Calculated properties

At the PBE+D3 level, Na2Cl3 (R-3c, No. 167) shows a density of states within about 0.2 eV of the Fermi level of 0.763 states/eV per atom.

At the PBEsol level, TaMoCN (P3m1, No. 156) shows a density of states within about 0.2 eV of the Fermi level of 0.263 states/eV per atom and a mean Fermi velocity of 3.706 10⁵ m/s.

According to LAK, rutile tungsten dioxide (P42/mnm, No. 136) (+3% biaxial strain in the (001) plane) has a density of states within about 0.2 eV of the Fermi level of 0.195 states/eV per atom.

At the r2SCAN level, NbC (niobium(IV) carbide) (F-43m, No. 216) (at 10 GPa) shows a density of states within about 0.2 eV of the Fermi level of 0.416 states/eV per atom and a mean Fermi velocity of 6.155 10⁵ m/s.

At the LAK level, TiWCP (P-6m2, No. 187) shows a density of states within about 0.2 eV of the Fermi level of 0.389 states/eV per atom.

According to LDA, CoNiGeSi (P21) (+2.4% uniaxial strain along [100], other dimensions held) has a density of states within about 0.2 eV of the Fermi level of 0.500 states/eV per atom.

At the PBE level, Hf3PtSi4 (Pm, No. 6) (on the lattice of Ti3PtSi4) shows a density of states within about 0.2 eV of the Fermi level of 0.396 states/eV per atom.

At the PBEsol level, YPd2Sb2 (P4/nmm, No. 129) shows a density of states within about 0.2 eV of the Fermi level of 0.495 states/eV per atom.

According to r²SCAN+rVV10, TiReS2Se2 (P3m1, No. 156) has a density of states within about 0.2 eV of the Fermi level of 0.749 states/eV per atom.

At the PBEsol level, Li6CS (P-6m2) shows a density of states within about 0.2 eV of the Fermi level of 0.111 states/eV per atom.

At the PBEsol level, NbAg (P4/mmm, No. 123) (-1.5% biaxial strain in the (001) plane) shows a density of states within about 0.2 eV of the Fermi level of 0.831 states/eV per atom, a mean Fermi velocity of 5.888 10⁵ m/s, an energy relative to the unstrained cell of 6.108 meV/atom and a mean in-plane stress, positive in tension of -4.191 GPa.

According to PBE, FeCoNi2 (Pmm2, No. 25) (-1% uniaxial strain along [001]) has a density of states within about 0.2 eV of the Fermi level of 1.018 states/eV per atom, a mean Fermi velocity of 2.653 10⁵ m/s, a spin polarisation near the Fermi level of -70.11 %, a largest spin moment on one atom of 2.770 μB, an energy relative to the unstrained cell of 0.857 meV/atom and a uniaxial stress, positive in tension of -2.374 GPa.

According to PBEsol, WMoN2 (Imm2, No. 44) (+1% uniaxial strain along [010]) has a density of states within about 0.2 eV of the Fermi level of 0.434 states/eV per atom, an energy relative to the unstrained cell of 2.104 meV/atom and a uniaxial stress, positive in tension of 6.689 GPa.

According to PBEsol, a sheet of WMoSe6 has a density of states within about 0.2 eV of the Fermi level of 0.385 states/eV per atom.

According to PBE, Ti2IrRuSi4 (Pm, No. 6) has a density of states within about 0.2 eV of the Fermi level of 0.606 states/eV per atom.

According to PBEsol, CdHgSTe (P4/mmm, No. 123) (on the lattice of PbHgSTe) (remark: doubtful) has a density of states within about 0.2 eV of the Fermi level of 0.272 states/eV per atom and a mean Fermi velocity of 7.634 10⁵ m/s.

According to LDA, GeBiGaTe4 (R3m, No. 160) (-2% biaxial strain in the (0001) plane) has a density of states within about 0.2 eV of the Fermi level of 0.320 states/eV per atom.

According to PBE, Ru2PtNi (P4/mmm, No. 123) has a density of states within about 0.2 eV of the Fermi level of 1.652 states/eV per atom and a mean Fermi velocity of 3.063 10⁵ m/s.

According to PBEsol, BaPCl (I4mm, No. 107) (on the lattice of CaPCl) (remark: doubtful) has a density of states within about 0.2 eV of the Fermi level of 0.141 states/eV per atom.

According to LDA, VSnS4 (P2/m, No. 10) (-1.6% uniaxial strain along [001]) has a density of states within about 0.2 eV of the Fermi level of 0.439 states/eV per atom, a spin polarisation near the Fermi level of 40.30 %, a largest spin moment on one atom of 0.744 μB, an energy relative to the unstrained cell of 2.025 meV/atom and a uniaxial stress, positive in tension of -2.233 GPa.

According to PBEsol, Zr4CN3 (Pm-3m, No. 221) (+1.2% biaxial strain in the (001) plane) has a density of states within about 0.2 eV of the Fermi level of 0.295 states/eV per atom, an energy relative to the unstrained cell of 6.652 meV/atom and a mean in-plane stress, positive in tension of 7.164 GPa.

At the MS2 level, hcp niobium metal (P63/mmc, No. 194) shows a density of states within about 0.2 eV of the Fermi level of 1.355 states/eV per atom and a mean Fermi velocity of 4.808 10⁵ m/s.

According to LAK, MoZrN2 (P-6m2, No. 187) has a density of states within about 0.2 eV of the Fermi level of 0.275 states/eV per atom and a mean Fermi velocity of 2.415 10⁵ m/s.

According to WC, ZrTaNb2N4 (P-6m2, No. 187) (+3% uniaxial strain along [0001]) has a density of states within about 0.2 eV of the Fermi level of 0.230 states/eV per atom.